Computed values

## ThNiIn (P-62m), Pt substituting for Ni (next to 3 In and 6 Th), 11.1% Pt
rVV10 results
average DOS within approximately ±0.4 eV of the Fermi level: 0.642 states/eV per atom

## trigonal InGa5As6 (P31m, No. 157), neutral missing gallium atom (V_Ga) (site 2 of 2), 36-atom simulation cell
PBEsol results
mean radial displacement of the defect's first coordination shell (positive outward): -0.306 Å
maximum host-atom displacement: 0.326 Å